DFT results

| crystal | space group | case | method | remark | energy relative to the unstrained cell [meV/atom] | mean in-plane stress, positive in tension [GPa] |
|---|---|---|---|---|---|---|
| NiAuMg2 | P4/mmm | -1% biaxial strain in the (110) plane | PET-OMAD-S (machine-learned potential) | doubtful: it relaxed to a cell whose proportions differ from the given one's by over 8% | 0.514 | -0.520 |
| orthorhombic tridymite (silica) | C222₁, orthorhombic | -2.4% biaxial strain in the (100) plane | PET-OMat-S (machine-learned potential) | - | 5.445 | -2.376 |